DFT results

r2SCAN+rVV10 gives TaS2(0001) grown on tetragonal ZrO2(100) a shortest distance across of 2.87 Å and an interface dipole of 0.306 eV.